DFT results

Calculations on gaseous CH2CHO (name: vinoxy radical) with ωB97X-D3(BJ) yield a minimum C-H bond length of 1.084 Å, a maximum bond length d_max(C–H) of 1.105 Å, a separation between the carbon atoms of 1.426 Å and a bond length between C and O of 1.229 Å.
Calculations on gaseous C2H5Br (name: bromoethane) with ωB97X-D3(BJ) yield a minimum C-H bond length of 1.088 Å, a maximum bond length d_max(C–H) of 1.094 Å, a separation between the carbon atoms of 1.514 Å and a bond length between C and Br of 1.945 Å.
Calculations on gaseous MeCp⁺ (triplet, cation of: methylcyclopentadienyl radical) with ωB97X-D3(BJ) (remark: a ground state's spin is unsure) yield a minimum C-H bond length of 1.092 Å, a maximum bond length d_max(C–H) of 1.108 Å, a shortest C–C bond of 1.413 Å and a longest bond distance R(C–C) of 1.479 Å.
With ωB97X-D3(BJ), we obtain for gaseous AcOH (name: acetic acid) a minimum C-H bond length of 1.087 Å, a maximum bond length d_max(C–H) of 1.092 Å, a separation between the carbon atoms of 1.503 Å, a minimum C-O bond length of 1.202 Å, a maximum bond length d_max(C–O) of 1.353 Å and a bond length between O and H of 0.968 Å.
Calculations on gaseous EtCOMe⁺ (doublet, cation of: 2-butanone) with ωB97X-D3(BJ) yield a minimum C-H bond length of 1.097 Å, a maximum bond length d_max(C–H) of 1.107 Å, a shortest C–C bond of 1.510 Å, a longest bond distance R(C–C) of 1.550 Å and a bond length between C and O of 1.203 Å.
Calculations on gaseous thd⁻ (singlet, anion of: the neutral radical of the 2,2,6,6-tetramethyl-3,5-heptanedionato ligand) with ωB97X-D3(BJ) yield a minimum C-H bond length of 1.090 Å, a maximum bond length d_max(C–H) of 1.106 Å, a shortest C–C bond of 1.411 Å, a longest bond distance R(C–C) of 1.569 Å, a minimum C-O bond length of 1.246 Å and a maximum bond length d_max(C–O) of 1.258 Å.
Calculations on gaseous Hacac⁺ (doublet, cation of: acetylacetone (enol)) with ωB97X-D3(BJ) yield a minimum C-H bond length of 1.094 Å, a maximum bond length d_max(C–H) of 1.104 Å, a shortest C–C bond of 1.460 Å, a longest bond distance R(C–C) of 1.489 Å, a minimum C-O bond length of 1.237 Å and a maximum bond length d_max(C–O) of 1.266 Å.
Calculations on gaseous iPrOH⁺ (doublet, cation of: isopropanol) with ωB97X-D3(BJ) yield a minimum C-H bond length of 1.086 Å, a maximum bond length d_max(C–H) of 1.097 Å, a shortest C–C bond of 1.497 Å, a longest bond distance R(C–C) of 1.781 Å, a bond length between C and O of 1.330 Å and a bond length between O and H of 0.975 Å.